Within DFT (PBEsol), Ti₃C₂Si MAX phase ((0001) plane strained biaxially by +1.6%) is found to have a density of states N(E) averaged over approximately E_F ± 0.4 eV of 0.306 states/eV per atom, an E_strain of 7.490 meV atom⁻¹ and a mean in-plane stress σ_∥ (positive = tensile) of 6.348 GPa.
Within DFT (PBEsol), GeSiAs₂O (space group Cc) is found to have a minimum first-shell distance around As of 2.372 Å and a maximum distance from As to its first-shell neighbors of 2.466 Å.
Within MACE-MPA-0 (machine-learned potential), Al₃GaIn₂Sb₆ (space group Cm) is found to have a formation energy from the elements of -0.14 eV per atom.
ScInAlN3 (space group I4mm) (+2% uniaxial strain along [110]) was studied in rSCAN, where its theoretical E_gap equals 1.27 eV.
Within DFT (PBEsol), TiSnPb₂Se₆ (space group Pmm2) (remark: doubtful: it includes the strain energy of another functional's geometry) is found to have a formation energy from the elements of -0.44 eV per atom.
Within r2SCAN meta-GGA, Al₃In₃N₄As₂ (space group P3m1) ((0001) plane strained biaxially by -1.5%) is found to have an atomic volume of 16.4 Å^3/atom.
MoSTe (space group P-3m1) was studied in PBE+D3(BJ), where its volumetric mass density equals 6.884 g cm⁻³, its average nearest-neighbor distance ⟨d_NN⟩ equals 2.515 Å, its unit-cell parameter a equals 3.319 Å, its c-axis length equals 12.93 Å and its avg. NN distance at the Mo site (6 neighbors) equals 2.563 Å.
Within r²SCANh, TiZr2O6 (space group Immm) (at 3 GPa) is found to have a theoretical smallest valence-to-conduction band gap at the same k-point of 3.038 eV.
Ni₃LaB₂ (space group P6/mmm) was studied in MS2 (remark: doubtful: it includes the strain energy of another functional's geometry), where its formation energy from the elements equals -0.25 eV per atom.
Ge₃Si (space group P6₃mc) ((0001) plane strained biaxially by -0.8%) was studied in MACE-MPA-0 (machine-learned potential) (remark: without LO-TO splitting), where its highest-frequency Γ mode without LO–TO splitting equals 347 cm^-1.
Within MACE-MPA-0 (machine-learned potential), GaBSb₂ (space group P4̄m2) (under 4 GPa pressure) is found to have an atomic volume of 22.3 Å^3/atom.
Within DFT-LDA, Mo₃WNb₂ (space group Cmm2) (-3% equibiaxial strain in (001), other strain components zero) is found to have a density of states N(E) averaged over approximately E_F ± 0.2 eV of 0.504 states/eV per atom.